Simulation summary

MnPdRhS4 (Imma) / r2SCAN meta-GGA / magnetisation 0.25 T / spin polarisation at Fermi level -1 %